r2SCAN gives the (10-12) SrCa<sub>2</sub>P<sub>2</sub> surface (space group P-3m1) a surface energy per unit area of 0.69 J m-2.